Calculated properties

[DFT (LDA)] (11-20) Cd2Mg2KAs3 surface (R-3m, rhombohedral), 8.8 Å film: CBM depth below vacuum = 3.67 eV
[DFT (r2SCAN)] (0001) LuYO3 surface (R-3, rhombohedral), 19.8 Å film: CBM depth below vacuum = 0.76 eV
[DFT (PBEsol)] (100) GeSi3 surface (P-4m2, tetragonal), 9.7 Å film, hydrogen-capped: CBM depth below vacuum = 3.67 eV
[hybrid DFT (HSE06)] GaInSSe, 2D sheet (remark: doubtful): CBM depth below vacuum = 4.25 eV